Simulation summary

Bi substituting for Si (next to 5 Ge and 5 W) in WGeSi (space group Cm) (1 in 12) was studied in r2SCAN, where its substitution energy equals 3.77 eV.